beta-SiC, Au replacing Si, 3C polytype, charge +1, spin 1, about C1 symmetry, nucleus: C with 4 Si at 1.88 to 1.89 Å, 5.48 Å from the atom with the most spin, mean of 2 alike
functional: DD-PBE0 on HSE06 geometries
remark: the ground state is unsure
isotropic HFCC for ¹³C: 7.06 MHz
¹³C anisotropic hyperfine parameter b (A∥ = a + 2b): 2.16 MHz
N↑ − N↓ in the atom's Voronoi cell: 0.039 electrons

diamond (C), W substitutional, charge -1, spin 1/2, about D2d symmetry, nucleus: C with 4 C at 1.50 to 1.56 Å, 2.58 Å from the atom with the most spin, mean of 4 alike
functional: hybrid DFT (HSE06)
isotropic HFCC for ¹³C: 55.7 MHz
¹³C anisotropic hyperfine parameter b (A∥ = a + 2b): 2.29 MHz
N↑ − N↓ in the atom's Voronoi cell: 0.023 electrons
PAW-sphere s spin population of the atom: 0.007 electrons
p-orbital spin population in the atom's PAW sphere: 0.011 electrons